Computed values

CoPd5Si2 (P-1, triclinic) by r²SCAN -> crystallographic density D_x 9.49 g cm⁻³, energy relative to competing phases 94 meV atom⁻¹, energy of cohesion 4.79 eV/atom, total density of states (TDOS) at E_F 0.33 per eV per atom
LiBa4B3N6 (Im-3m, cubic) by r²SCAN -> crystallographic density D_x 4.61 g cm⁻³, energy of cohesion 5.25 eV/atom; vs observed: density 4.564 g/cm³ (cubic, X-ray density)
CdAuS2 (P-1) by r²SCAN -> crystallographic density D_x 6.99 g cm⁻³, energy relative to competing phases 96 meV atom⁻¹, energy of cohesion 2.97 eV/atom
MnOs2O6 (C2/m, monoclinic) by r²SCAN -> crystallographic density D_x 9.85 g cm⁻³, energy relative to competing phases 36 meV atom⁻¹, energy of cohesion 5.42 eV/atom, total density of states (TDOS) at E_F 0.22 per eV per atom